First-principles data

orthorhombic hafnium arsenide (HfAs2) (Pnma); r²SCAN+rVV10, for the best-conducting or the mean polarisation; lowest plasmon resonance energy (max-conductivity or avg. polarization) 19.90 eV
L12 Zr3Al; GGA-PBEsol; net magnetization 0.00 μB per atom
monoclinic strontium cadmium zinc oxide (Sr2CdZnO4) (Cm); r²SCAN; energy above the convex hull of competing phases 20 meV per atom
tetragonal Tl2PbSiTe4 (I-42m); r²SCAN+rVV10; net magnetization 0.00 μB per atom
monoclinic radium strontium magnesium sulfide (RaSrMg2S4) (Cm); r²SCAN+rVV10; density ρ 3.99 g/cm3; E_coh per atom 4.43 eV atom⁻¹
LaPaN2Se (I4mm); r²SCAN+rVV10; formation energy -2.08 eV atom⁻¹
rhombohedral thallium actinium silver telluride (Tl2AcAgTe3) (R3m); r²SCAN+rVV10; lowest zone-center optical phonon frequency 31 cm-1; maximum phonon frequency ω_max 155 cm-1
KTlCuCl3 (Cmcm); optB86b-vdW; volume 25.5 Å³ per atom
rhombohedral magnesium scandium tantalum oxide (Mg2ScTaO6) (R3); r²SCAN+rVV10; formation energy -3.32 eV atom⁻¹
hexagonal lutetium palladium bismuth arsenide (Lu3Pd3Bi2As) (P-62m); r²SCAN; net magnetization 0.00 μB per atom
tetragonal praseodymium ruthenium germanide (PrRuGe) (P4/nmm); r²SCAN; density ρ 8.09 g/cm3; energy above the convex hull of competing phases -33 meV per atom; electronic density of states at the Fermi level N(E_F) 0.75 per eV per atom
CaRhSi (Pnma); r²SCAN; formation energy -0.85 eV atom⁻¹